TiTa2NbC4 in P4/mmm
functional: HSE06
remark: doubtful
D(E) averaged from about 0.2 eV below to about 0.2 eV above E_F: 0.271 states/eV per atom

calcium gallium silicide (Ca2GaSi3) in Pmm2
functional: r2SCAN
D(E) averaged from about 0.2 eV below to about 0.2 eV above E_F: 0.382 states/eV per atom
unscreened plasma energy averaged over polarisation directions: 4.780 eV
product of resistivity and electron mean free path, averaged over directions: 15.94 10⁻¹⁶ Ω m²

Mo-Pt compound MoPt2 in Immm, -2% uniaxial strain parallel to [010]
functional: PBEsol
D(E) averaged from about 0.2 eV below to about 0.2 eV above E_F: 0.604 states/eV per atom
mean Fermi speed: 5.279 10⁵ m/s
E(ε) − E(0): 5.266 meV atom⁻¹
axial stress under uniaxial loading (tensile positive): -5.630 GPa

Au-Al compound AuAl in P63/mmc
functional: LDA
D(E) averaged from about 0.2 eV below to about 0.2 eV above E_F: 0.317 states/eV per atom
mean Fermi speed: 11.34 10⁵ m/s